First-principles data

crystal; symmetry; case; method; remark; result
iron-doped HfO2, monoclinic P21/c polymorph, 18.8% cation-site substitution, 4.69% of O sites vacant as compensation; -; unstressed, disorder represented by a single Hf26Fe6O61 quasirandom cell; HSE06 on r²SCAN+rVV10 geometries; not checked against measurements; "highest occupied level relative to that of the polar Pca2_1 phase, aligned at the anions 0.02 eV; CBM relative to the polar Pca21 phase's CBM, anion-aligned -0.04 eV"
unsupported (001) nanosheet comprising 3 cationic layers of orthorhombic Pca21-ZrO2; -; P along c, 1 F⁻ adsorbed on the P+ surface and 1 F substituting for O on the P− surface per 27 Å²; r²SCAN+rVV10; not checked against measurements; "effective coordination number in cation layer 1, counted from the positively polarized surface 5.5; effective coordination number in cation layer 2, counted from the positively polarized surface 6.7; effective coordination number in cation layer 3, counted from the positively polarized surface 5.7"
the reaction cyclo[CH2CHCHCHCHCH]* → C6H6* + H* on Mo/N-terminated β-Mo2N(001); -; -; rev-vdW-DF2; not checked against measurements; reaction energy for separately adsorbed reactants and products -0.70 eV
Si at the (11-23)[1-100] symmetric tilt grain boundary in hcp Ru; -; 1.21 solute atoms per nm²; GGA-PBEsol; the same calculation in r2SCAN missed its lab check; segregation energy at the most favorable segregation site, referenced to the lowest-energy bulk Ru site (negative means segregation is favorable) -1.06 eV
amorphous HfO2 with 6.7 OH per nm²; -; "tetrakis(ethylmethylamido)hafnium adsorbed on a full inhibitor layer of (dimethylamino)trimethylsilane (bound by SiMe3(NMe2) + H* → SiC3H9* + C2H7N; 2.5 per nm²), 1.19 nm² cell, gas at 10 Pa"; transition-state theory on HSE06-D3(BJ)//r²SCAN+rVV10; "not checked against measurements; one patch of a glass that a learned potential made; with estimated vibrations"; lg θ_eq for molecular adsorption at 250 °C, with no reactions considered -7.1
clean W(110) surface; -; "reaction Ru(tmm)(CO)3 → C7H5O3Ru* + H* (by C-H scission; Ru(tmm)(CO)3 = tricarbonyl(trimethylenemethane)ruthenium) at a full inhibitor layer of aniline (bound by aniline → C6H6N* + ½ H2; 2.0 per nm²), less one molecule per cell,, surface cell area 1.48 nm², p = 10 Pa"; transition-state theory on r²SCAN+rVV10; "not checked against measurements; with estimated vibrations"; "log10(r_net / s⁻¹) per site at 150 °C, competing reactions neglected 4.2; log10(r_net / s⁻¹) per site at 250 °C, competing reactions neglected 4.2; log10(r_net / s⁻¹) per site at 350 °C, competing reactions neglected 4.1"
rock salt AlN with Be on 4.17% of the cation sites and Hf on 4.17% of the cation sites; -; stress-free, one quasi-random Al44Be2Hf2N48 cell; GGA-PBEsol; not checked against measurements; unit-cell edge length a 4.073 Å
decomposition of chemisorbed or physisorbed AlH(CH3)2Cl to surface-bound Al(CH3)2Cl and H on Al/Ni-terminated NiAl(110); -; -; harmonic transition-state theory on rev-vdW-DF2; "this method missed its lab check on barriers; the saddle is mainly another motion than the bond's breaking"; "log10 k_fwd (s⁻¹) at 200 °C 12.0; log10 k_fwd (s⁻¹) at 300 °C 12.1; log10 k_fwd (s⁻¹) at 400 °C 12.1; log10 k_b (s⁻¹ per site, unit coverages) at 300 °C 6.2"
zb-AlN:Lu with Lu on 50% of cation sites; -; unstressed, disorder represented by a single Al24Lu24N48 quasirandom cell; GGA-PBEsol; not checked against measurements; unit-cell edge length a 4.725 Å
non-crystalline InGaZnO4 formed by cooling at 270 kelvin per picosecond; -; "Ga atom (bonded to 4 O; 3.69 Å from the defect) at an O vacancy holding one H (charge +1; as H on metal; the missing O was bonded to 2 In and 1 Ga; nearest metals Ga at 1.9 Å, In at 2.1 Å, In at 2.5 Å, Ga at 3.5 Å and In at 3.5 Å)"; LAK on r²SCAN geometries; "such values missed their lab check; a learned potential made the glass"; NQCC C_Q for Ga-71 30.3 MHz
an extra Mg atom in organosilicate glass (SiCOH) with CH2 as a quarter of its bridges; -; charge 0, mean over cells; r²SCAN; the glass is a bond-switching model; "QTAIM charge of Mg at the start of migration 1.67 e; initial-state total magnetic moment for migration 0 μ_B; nearest-neighbor distance of Mg in the initial state of migration 1.73 Å; elastic strain energy of the glass network at the start of migration 5.10 eV"
tetragonal (P42/nmc) Hf0.5Zr0.5O2 with Y on 6.25% of the cation sites and F on 3.12% of the anion sites; -; stress-free, one quasi-random Hf15Zr15Y2O62F2 cell; r²SCAN; "not checked against measurements; the tetragonal cell is distorted, and is tetragonal only on average; the atoms moved further after the cell was relaxed, which leaves some stress"; average high-frequency dielectric constant ε_∞ 4.77
Co; P63/mmc; Mg on Co's site at the basal ⟨a⟩ edge dislocation, Burgers vector 1/3⟨11-20⟩, line along ⟨1-100⟩, glide plane (0001), one defect per 8.7 Å of line; RPBE; -; "d_NN(Mg) in the bulk 2.58 Å; Löwdin charge of Mg in the bulk 1.02 e; Hirshfeld magnetic moment of Mg in the bulk 0.08 μ_B"
Si(001)-(2×1):H surface; -; "band of the bend of GeH bonded to two Si (mixed with the bend of H bonded to Ge and Si; the higher in wavenumber of 2 such; one mode per cell) at the reacting site after the step H* + H* → H2(g) (with both atoms from the first of two neighbouring top atoms that aren't dimerised (SiH-H and GeH-H); each site atom also has an outer H), slab model with a cell area of 2.4 nm²"; r²SCAN+rVV10; the product may have lower forms; "harmonic vibrational frequency 568 cm-1; harmonic band position after H → D exchange 403 cm-1"
vapor-phase elimination of atomic Cl from GaHCl to give GaH; -; -; r²SCAN-D4//ωB97X-D3(BJ); not checked against measurements; D_0 3.19 eV
the reaction cod* + O* → cyclo[CH2CH2CHCHCH2CHCHCH]* + OH* on Rh(211); -; cod: 1,5-cyclooctadiene; r²SCAN+rVV10//rev-vdW-DF2; "the same calculation in rev-vdW-DF2 missed its lab check; the slab's lower magnetic state isn't used"; barrier height from the separately adsorbed reactants 1.51 eV
wurtzite AlN doped with 25% Sc on the cation sites, with the dopants aligned in continuous columns along the c axis; -; supercell of Al36Sc12N48, σ_ij = 0 for all components; HSE; this method missed its lab check; computed band gap E_g (counting any defect levels) 4.78 eV
reaction Mo(N(CH3)2)2* → Mo(CH3NCH2)(N(CH3)2)* + H* on Si-terminated Mo3Si(110); -; -; optB88-vdW//rev-vdW-DF2; "the same calculation in rev-vdW-DF2 missed its lab check; the barrier may be too low, as DFT didn't follow the whole path"; energy barrier for the surface reaction from the adsorbed initial state 1.05 eV
dissociation of adsorbed CCHCHCHC into adsorbed CHCHC and CHC on the Si-terminated NiSi2(111) surface; -; -; harmonic transition-state theory on rev-vdW-DF2; "this method missed its lab check on barriers; the surface itself rearranges; a lower minimum than the products' lies just after the saddle"; log10 k_b (s⁻¹ per site, unit coverages) at 300 °C 5.8
reaction Mo(N(CH3)2)4* + H* → Mo(N(CH3)2)3* + HN(CH3)2* on Mo(111); -; -; r²SCAN+rVV10//rev-vdW-DF2; this method puts whole depositions too far uphill; reaction energy for separately adsorbed reactants and products -2.51 eV
cubic Al1 Ni3; Pm-3m; oxygen trapped by the nickel vacancy, oxygen with 4 Ni in its first coordination shell; r²SCAN; run without spin, though r2SCAN would give the crystal moments; "QTAIM atomic charge q(O) -1.02 e; V_Bader(O) 9.3 Å^3"
Co substituting for Si at the coincidence interface of B20 CoSi(001) with Ti(0001); -; a single antisite atom per 1.15 nm², 6:15 in-plane cell ratio, misoriented by 0°, Ti strained 3.4%/-0.5%; r²SCAN; "not checked against measurements; an idealized interface, with no sites tried inside the Ti; the partner has distorted; a lower structure may exist; the host has moments that may be an artifact; the interface was relaxed in a higher electronic state; the conductor would break within itself first"; free-surface segregation energy from a substitutional site in bulk CoSi (negative if bound) (antisite atom on the Ti fracture surface) 1.02 eV
In-Ga-O in the amorphous phase (In:Ga at. ratio 1:5); -; "Ga atom (neighbours O at 1.80, 1.83 and 1.85 Å; nearest metal Ga at 2.89 Å; 2.4 Å from the defect) with the most spin in its sphere at an O vacancy holding one H (charge 0; as H on metal; the missing O was bonded to 3 Ga; nearest metals Ga at 1.8 Å, Ga at 1.8 Å, Ga at 2.4 Å, Ga at 3.4 Å and Ga at 3.5 Å)"; HSE06 on r²SCAN geometries; "not checked against measurements; a learned potential made the glass; this method's Ga and In couplings were 30 to 70% too small in two measured radicals; the isotropic part lacks core polarization; this form is never the stable one in HSE06"; "isotropic component of the ⁶⁹Ga hyperfine coupling tensor 1079 MHz; smallest-magnitude principal value of the ⁶⁹Ga hyperfine tensor 1013 MHz; intermediate-magnitude ⁶⁹Ga A-tensor principal component 1015 MHz; largest-magnitude ⁶⁹Ga A-tensor principal component 1210 MHz"
gas-phase reaction SnCl3(NEt2) → SnCl3 + NEt2; -; -; a collision-limit estimate on ωB97M(2)//PBE0-D3(BJ); not checked against measurements; "maximum possible log10 k∞ at 200 °C, k∞ in s⁻¹ -8.9; maximum possible log10 k∞ at 300 °C, k∞ in s⁻¹ -3.9; maximum possible log10 k∞ at 400 °C, k∞ in s⁻¹ -0.4"
the gas-phase dissociative ionization e⁻ + InH3(py) → InH3 + pyridine⁺ + 2 e⁻; -; py: pyridine; ωB97M-V//ωB97X-D3(BJ); not checked against measurements; thermodynamic threshold (T = 0 K) 9.92 eV
rhombohedral Bi2Te3; -; Cu dopant on a Bi site; HSE; "a further charge may be stable; this method missed its lab check"; "most positive stable charge state 0.00 e; lowest stable charge state -2 e"
a 3-atom Mg cluster on bare α-Al2O3(0001); -; lowest form found, unreacted with the surface; GGA-PBEsol; the same calculation in r2SCAN+rVV10 missed its lab check; "cluster binding energy per atom vs. separated adatoms on the surface (positive = bound) 0.42 eV; binding energy of one atom to the rest of the adsorbed cluster, relative to an isolated adatom (positive if bound) 1.33 eV; E/atom above the bulk metal 0.00 eV; average energy per atom needed to remove all atoms of the cluster from the surface to vacuum as free atoms 1.71 eV"
clean (101) facet of anatase-phase TiO2; -; ordered monolayer of the sulfonic acid C8H18O3S (R-SO3H → RSO3* + H*, R = octyl, H* on a surface anion); r²SCAN+rVV10 on rev-vdW-DF2 geometries; this kind of calculation missed its lab check; most favourable monolayer density in terms of energy per molecule (of 2.58, 3.45 and 5.17) 2.58 molecules/nm²
h-BN; -; H interstitial paired with a Si dopant on a B site, at the measured lattice, charge 0, C3v symmetry, local vibrational mode: the only one, mainly a stretch of Si-H; GGA-PBEsol; -; harmonic frequency 2413 cm-1
vanadium–tellurium neutral-atom pair in isolation; -; pair energy minus the sum of the isolated-atom energies, lowest state found; scalar-relativistic MP2; not checked against measurements; "interaction energy at a separation of 0.9 Å 257.3 eV; interaction energy at a separation of 1 Å 171.2 eV; interaction energy at a separation of 1.1 Å 113.1 eV; interaction energy at a separation of 1.2 Å 73.65 eV; interaction energy at a separation of 1.3 Å 48.38 eV; interaction energy at a separation of 1.4 Å 31.34 eV"
gas-phase dissociation TiCpH2⁻ → TiCpH⁻ + H; -; -; ωB97M-V//ωB97X-D3(BJ); "not checked against measurements; a ground state's spin is unsure"; 0 K dissociation energy 3.23 eV
H-covered Si(001)-2×1, strained by +3.0% in its plane; -; "reaction Ge (second layer) + Si (top layer) → Ge (top layer) + Si (second layer) (direct exchange between the top two layers; the two bonded atoms swap places directly, with no adatom or vacancy to help), 2.51 nm² cell"; HSE06-D3(BJ)//r²SCAN+rVV10 with a ωB97M-V cluster correction; not checked against measurements; reaction energy (ΔE_rxn) 0.16 eV